Calculated properties

crystal; symmetry; theory; result
AlBe3CuO5(11-20) slab; #186; GGA-PBEsol; valence band maximum below the vacuum level 4.64 eV
Cu2PaRbS4; #63; r2SCAN meta-GGA; net magnetization 0.00 μB per atom